Simulation summary

Calculations on MoO2Cl2* → MoOCl2* + O* on Mo(321) precovered with 7.2 CH3/nm² (periodic surface cell of 1.11 square nanometres) with harmonic transition-state theory on optB88-vdW//rev-vdW-DF2 (remark: the same calculation in rev-vdW-DF2 missed its lab check on clean surfaces' barriers; the layer rearranges into a higher form than its reference, and a lower one may exist; the saddle has no imaginary mode on a rigid slab; the search may have missed a lower arrangement of the layer; may be too fast, as any rise to the separated fragments isn't counted) yield a log10 of the forward rate constant in s⁻¹ (200 °C) of 9.1, a log10 of the forward rate constant in s⁻¹ (300 °C) of 9.8 and a log10 of the forward rate constant in s⁻¹ (400 °C) of 10.2. With ωB97M-V/SMD//B3LYP-D4 with 12 explicit outer waters, we obtain for the aqueous equilibrium [Ge(OH)5]⁻ + C2H5NO2 ⇌ [Ge(C2H3NO2)(OH)3]⁻ + 2 H2O (ligand, in any protonation state: acetohydroxamate) (remark: not checked against measurements, and ωB97M-V/SMD's mean absolute error on binding constants is 2.5 log units) a log10 of the equilibrium constant at 25 °C of 5.3 and a standard Gibbs energy of reaction at 25 °C of -30.3 kJ/mol. Calculations on the C_{O}–Si_{Zr} center in monoclinic ZrO2 (charge +3, at a 3-fold site of O, C1 symmetry, local vibrational mode: the 3rd highest of 3) with r2SCAN (remark: its lab check passed, but had no case like this; may lie within the host's longitudinal optical band) yield an isotope shift of the harmonic wavenumber (¹³C in place of ¹²C at the defect's C) of -2.0 cm-1. Calculations on SiH3N(CH3)2* dissociation into SiH2N(CH3)2* and H* on Si-terminated TaSi2(10-12) with 7.9 preadsorbed Br atoms per nm² (periodic surface cell of 1.53 square nanometres) with optB88-vdW//rev-vdW-DF2 (remark: the same calculation in rev-vdW-DF2 missed its lab check on clean surfaces' barriers; the layer has a lower arrangement that the search missed; the surface itself rearranges; the layer rearranges into a higher form than its reference, and a lower one may exist; may include a further rebuilding of the surface) yield an energy of the transition state relative to the gas-phase reactant of 0.99 eV. Calculations on bismuth on the aluminum site in rhombohedral perovskite lanthanum aluminium oxide with HSE06 (remark: a further charge may be stable) yield a highest stable charge of 2 e and a lowest stable charge of 0.00 e. Calculations on the Al_{Ti}–F_{O} center in antiferrodistortive TiSrO3 (charge +1, spin 1/2, on the O site with 4 Sr and 2 Ti at a mean 2.49 Å, about C1 symmetry, nucleus: Sr with 11 O at 2.68 to 2.82 Å and 1 F at 2.94 Å, 2.72 Å from the atom with the most spin) with DD-PBE0 on HSE06 geometries (remark: some of the distortion may be the host's own; the sign means little, as η is near 1) yield a quadrupole coupling eQVzz/h of ⁸⁷Sr of 13.4 MHz. With r²SCAN+rVV10, we obtain for the band of the antisymmetric deformation of CH3 bonded to N (4 modes per cell) at the reacting site after the step N-Hf(NH2)(NMe2)2* + NH3 → N-Hf(NH2)2(NMe2)* + HNMe2 (earlier: Hf(NMe2)4 binds at N-H and loses NMe2 as HNMe2, then NH3 replaces the grafted group's NMe2 with NH2, releasing HNMe2) on NH2/NH-terminated β-Si3N4(0001) (6.0 NH2 nm⁻², 6.0 NH nm⁻²) (slab model with a cell area of 1.5 nm²) (remark: such values missed their lab check in r2SCAN+rVV10; the product may have lower forms) a harmonic wavenumber of the band's lowest mode of 1455 cm-1, a harmonic wavenumber of the band's highest mode of 1497 cm-1, a harmonic wavenumber (as seen by a field normal to the surface) of 1477 cm-1 and a harmonic wavenumber (as seen by a field parallel to the surface) of 1469 cm-1. With r²SCAN+rVV10, we obtain for a surface N atom (bonded to 4 Ta, and to Hf of the adsorbate; 0.2 Å above the adsorbate-free surface's top heavy atom) beside intact adsorbed Hf(NEtMe)4 on bare cubic TaN(100), distorted (coverage 0.65 per nm²) (remark: the thin slab distorts; the surface is metastable, as it has a lower form) a shortest bond length N-Ta of 2.10 Å, a longest bond length N-Ta of 2.40 Å and a bond length N-Hf (to the adsorbate) of 2.08 Å. With G₀W₀@r²SCAN + r²SCAN relaxation energies, we obtain for the point defect Pt_{i} in bixbyite La2O3 (remark: a lower state may be missing; spin-orbit coupling matters here, and is left out; less sure for a partly filled d or f shell; r2SCAN misplaces the host's 4f levels; the host's gap may be too narrow; not converged with the cell's size; not checked against measurements) a transition level above valence band (+2/0) of 2.18 eV. Calculations on Ru(cyclo[CCHCHCHCHCH]) adsorbed on Al/Ru-terminated RuAl(110) with rev-vdW-DF2 (remark: an adsorbate's ring lies on the surface, and has nearly left its metal) yield a shortest bond from adsorbate Ru to surface Ru of 2.38 Å, a shortest bond from adsorbate Ru to surface Al of 2.52 Å, a shortest bond from adsorbate C to surface Al of 2.27 Å, a shortest bond from adsorbate C to surface Ru of 2.16 Å, a Ru-C bond length within the adsorbate of 1.96 Å and a longest C-C bond length within the adsorbate of 1.47 Å. Calculations on a gain peak (mostly the O-H stretch of hydrogen-bonded OH bonded to two Al) in the infrared difference spectrum (after less before, reacting groups only, field normal to the surface, 20 cm-1 line width) of the step Ru(dmbd)(CO)3 → Ru(dmbd)(CO)2* + CO (dmbd = 2,3-dimethylbutadiene) on hydroxylated α-Al2O3(0001) (15.3 bridging OH/nm²) (slab model with a cell area of 1.4 nm²) with r²SCAN+rVV10 (remark: not checked against measurements; the product may have lower forms) yield an infrared intensity gained (per cell, as that of one line of the same height) of 88 km/mol. With r2SCAN, we obtain for a Zn atom (bonded to 4 O; 2.76 Å from the defect) at interstitial H (charge -1; as H on metal; nearest metals Ga at 1.6 Å, Zn at 2.2 Å, Zn at 2.8 Å, Ga at 2.9 Å and Ga at 3.0 Å) in amorphous Ga-Zn oxide (Ga:Zn = 5:1) (remark: not checked against measurements; a learned potential made the glass; usually not the lowest form at this charge; without the cell's charged background, about 0.2 eV higher per unit of positive charge; with the core hole its sign may differ) an initial-state Zn 1s binding-energy shift (relative to its element's mean in the defect-free film) of 0.09 eV and an initial-state Zn 1s binding-energy shift (relative to the same atom without the defect) of 0.10 eV. Calculations on an O atom (bonded to 2 In, 1 Ga and 1 Zn; 3.68 Å from the defect) at an O vacancy with one H 2.5 Å away (charge -1; as H on metal; the missing O was bonded to 3 In and 1 Zn; the metals nearest to the vacant site are In at 1.6 Å, In at 1.8 Å, Zn at 2.7 Å, In at 2.7 Å and In at 3.3 Å) in amorphous oxide with a metal composition of In:Ga:Zn = 5:1:3 with LAK on r²SCAN geometries (remark: such values missed their lab check; a learned potential made the glass; metals trap two of the electrons, and in HSE06 such forms are almost never as stable as charge +1) yield a quadrupole coupling C_Q of ¹⁷O of 1.66 MHz. With r²SCAN on HSE06 geometries, we obtain for the Fe_{Ga}–Sn_{Ga} center in wurtzite GaN in P63mc (charge +1, spin 5/2, about Cs symmetry, nucleus: Ga with 4 N at 1.95 Å, 3.18 Å from the atom with the most spin) (remark: the isotropic part lacks core polarization; in a test radical the isotropic part was over 25% off the all-electron value) an isotropic ⁶⁹Ga hyperfine coupling a of 5.76 MHz and an axial ⁶⁹Ga hyperfine coupling b (A∥ = a + 2b) of 1.26 MHz. With B3LYP-D4/C-PCM, we obtain for the hydrolytic cleavage of the Si-C bond in aqueous Si(OH)3-CH3 (a cluster representing a low-k OSG dielectric) (in neat water with 2 additional explicit waters, direct route without adduct formation) (remark: this method missed its lab check) a Gibbs energy rise at 25 °C (between the two points that set ωB97M-V's barrier) of 228.9 kJ/mol. With RPBE//r²SCAN+rVV10, we obtain for the reaction Cl* + SiMe3* → SiMe3Cl (ligand's removal by a reducing agent's fragment; following SiMe3Cl → SiMe3* + Cl*; the grafted Si is bonded to three Ta of the surface) on Ta(110) clean surface (1.23 nm² simulation cell) (remark: not checked against measurements) a reaction energy (to the separated products) of 1.15 eV. Calculations on an O atom (bonded to 2 Ga at 1.84 to 1.93 Å and 1 Hf at 2.14 Å; 3.2 Å from the defect's centre; 0.6 Å into the amorphous InGa3Zn2O8 from the interface) at a Ga vacancy with added H (charge -2; 3.0 Å into the amorphous InGa3Zn2O8 from the interface) in a stack of amorphous HfO2 film on amorphous InGa3Zn2O8 with PBEsol ΔSCF on HSE06 geometries (remark: atoms' shifts narrowly missed their lab check; one small model of the interface; includes a wider rearrangement of the stack; an unsure alignment) yield a core-level O 1s binding-energy shift (relative to the same atom without the defect) of 0.35 eV, an initial-state part of the O 1s shift (relative to the same atom without the defect) of 0.17 eV and a final-state (screening) part of the O 1s shift (relative to the same atom without the defect) of 0.18 eV. Calculations on the aqueous cleavage of the Si-H bond of SiH(SiH3)2-H (a cluster model of silicon) by F⁻ (6 further explicit waters, etchant at 1 mol/L, associative path) with ωB97M-V/SMD//B3LYP-D4 (remark: this method missed its lab check) yield a gas-phase electronic part of the Gibbs energy barrier at 25 °C of 21.4 kJ/mol, a continuum solvation part of the Gibbs energy barrier at 25 °C of 38.9 kJ/mol, a zero-point part of the Gibbs energy barrier at 25 °C of -4.0 kJ/mol, a thermal enthalpy part of the Gibbs energy barrier at 25 °C of 1.3 kJ/mol and an entropic (-TΔS) part of the Gibbs energy barrier at 25 °C of 49.4 kJ/mol. Calculations on Mg at the Σ7 (111) twist grain boundary in fcc Cu (substituting for Cu, 2.58 solute atoms per nm²) with r²SCAN + Landauer transport (remark: this method missed its lab check on pure metals' clean boundaries; the solute changed the boundary's structure; may not be converged) yield a specific resistance added to the clean boundary's of 0.008 fΩ m², a specific resistance of 0.112 fΩ m², a mean electron reflection probability of 11.1 % and a Landauer conductance per area of 0.9919 ×10¹⁵ S/m². With r²SCAN+rVV10, we obtain for a short-circuited HfN(111)/Ga0.67Sc0.33N(0001)/HfN(111) capacitor with a wurtzite film and Hf-terminated electrodes (t = 8 cation planes, chain-ordered alloy with zigzag chains of the less abundant cation, B1 HfN lattice-matched to the film by strain, single domain, numbering starting at the interface P points away from) (remark: not checked against measurements; an interface reacted) an out-of-plane polar cation-anion offset in cation plane 7 of 0.61 Å and an out-of-plane polar cation-anion offset in cation plane 8 of -1.99 Å. With DD-RSH-CAM, we obtain for Pt on B's site in cubic BAs in F-43m a zero phonon line (electron capture at charge +1) of 1.19 eV, a relaxation energy (electron capture at charge +1) of 0.12 eV, a mean phonon energy (electron capture at charge +1) of 50 meV, a lower bound on the Huang Rhys factor (electron capture at charge +1) of 2.3, a classical barrier to nonradiative capture (electron capture at charge +1) of 2.44 eV and an emission peak if radiative (electron capture at charge +1) of 1.07 eV. Calculations on an O vacancy near the interface of amorphous SiO2 on β-Ga2O3(010) (0.9 Å into the β-Ga2O3 from interface 1, at a site bonded to 3 Ga) with TASK (remark: one site in one model; a metastable level in HSE06; the same calculation in HSE06 missed its lab check) yield a transition level above valence band of β-Ga2O3 (+2/+1) of 2.23 eV and a transition level above valence band of β-Ga2O3 (+1/0) of 1.91 eV. With r²SCAN on HSE06 geometries, we obtain for the Li_{Ga}–Sn_{Ga} center in monoclinic Ga2O3 (charge 0, spin 1/2, on the Ga site with 6 O at a mean 2.00 Å and the Ga site with 6 O at a mean 2.00 Å, about C1 symmetry, nucleus: Ga with 4 O at 1.81 to 1.90 Å, 1.9 Å from the atom with the most spin) (remark: the isotropic part lacks core polarization; in a test radical the isotropic part was over 25% off the all-electron value) an isotropic ⁶⁹Ga hyperfine coupling a of -86.8 MHz and an axial ⁶⁹Ga hyperfine coupling b (A∥ = a + 2b) of 2.19 MHz. With r²SCAN+rVV10, we obtain for the reaction AlCl3 → AlCl2* + Cl* (dissociative adsorption) on W(110) clean surface (1.13 nm² simulation cell) (remark: not checked against measurements) an adsorption energy before reaction (negative if bound) of -2.71 eV, a reaction energy (from the separated reactants to the product) of -2.94 eV and a reaction energy (from the separated reactants to the product, at the best site found) of -3.08 eV.